r2SCAN+U predicts that Mn₅KO₁₀ (space group P1̄, triclinic) has a net spin moment of 0.00 μB/atom.

r²SCAN predicts that Be₃Cu₂Te₄ (space group P4̄3m, cubic) has a net spin moment of 0.00 μB/atom.

r²SCAN predicts that Sr2InNbO6 (space group P21/c) has an electronic contribution to the dielectric constant from r2SCAN of 4.31.

G0W0@r2SCAN predicts that ordered Cs₀.₅K₀.₅Au (space group Fm3̄m, cubic) (start: r²SCAN) has a smallest vertical quasi-particle gap at the G₀W₀ level with an r²SCAN reference of 2.78 eV and an energy of the minimum direct gap above Eg in r²SCAN-based G₀W₀ of 1.28 eV.

HSE predicts that ScLiSe₂ (space group C2/m, monoclinic) has a theoretical smallest direct band-gap energy Eg,dir of 1.49 eV.

r2SCAN+rVV10 gives BiBeBa₂N (space group P2₁/m, monoclinic) a net spin moment of 0.00 μB/atom.

optB86b-vdW predicts that ordered Se₂I₀.₅Br₀.₅ (space group P1, triclinic) has an atomic volume of 28.9 Å³ per atom.

r²SCAN gives GaAlS2 (space group P212121) a net spin moment of 0.00 μB/atom.